At the LDA level, the (100) surface of Hf4AlP (I422) (16.3 Å film) shows a density of states N(E) averaged over approximately EF ± 0.2 eV of 0.552 states/eV per atom.
According to HSE06, the (11-20) face of hexagonal Hf4AuC2P (P-6m2, no. 187) (5.0 Å film) has a density of states N(E) averaged over approximately EF ± 0.2 eV of 0.437 states/eV per atom.
According to HSE06, the (110) face of cubic intermetallic ScIrCoGa (F-43m, no. 216) (8.6 Å film) (remark: doubtful: the cells may be in different spin or electronic states, so their differences needn't come from the stated change) has a density of states N(E) averaged over approximately EF ± 0.2 eV of 0.474 states/eV per atom.
At the r2SCAN+rVV10 level, monoclinic intermetallic Mg3PdIn (C2/m, no. 12) shows a density of states N(E) averaged over approximately EF ± 0.2 eV of 0.267 states/eV per atom.
At the r2SCAN level, tetragonal intermetallic Fe7Co (I4/mmm, no. 139) shows a density of states N(E) averaged over approximately EF ± 0.2 eV of 0.582 states/eV per atom, a spin polarization near EF of -57.14 % and a highest spin moment of any atom of 2.807 μ_B.
According to LDA, the (010) surface of Pd3Sb2 (Ibam) (21.7 Å film) has a density of states N(E) averaged over approximately EF ± 0.2 eV of 0.410 states/eV per atom.
At the HSE06 level, the (010) surface of BaPd2SnSb (P21/m) (4.7 Å film) shows a density of states N(E) averaged over approximately EF ± 0.2 eV of 0.597 states/eV per atom.
At the PBEsol level, the (100) surface of SrAg2Al2 (I4/mmm) (8.7 Å film) (remark: doubtful) shows a density of states N(E) averaged over approximately EF ± 0.2 eV of 0.638 states/eV per atom.
At the HSE03 level, the (110) face of cubic intermetallic Au2Al (Fm-3m, no. 225) (8.5 Å film) shows a density of states N(E) averaged over approximately EF ± 0.2 eV of 0.318 states/eV per atom.
At the PBEsol level, the (100) face of tetragonal intermetallic CaNi2Ga2 (I4/mmm, no. 139) (4.1 Å film) (remark: doubtful) shows a density of states N(E) averaged over approximately EF ± 0.2 eV of 0.446 states/eV per atom.
According to r2SCAN, the (001) face of cubic PoSe3 (Im-3m, no. 229) (11.7 Å film) (remark: doubtful) has a density of states N(E) averaged over approximately EF ± 0.2 eV of 0.486 states/eV per atom.
According to r2SCAN, the (001) face of orthorhombic scandium niobium boride (ScNbB3) (Cmcm, no. 63) (9.3 Å film) has a density of states N(E) averaged over approximately EF ± 0.2 eV of 0.345 states/eV per atom.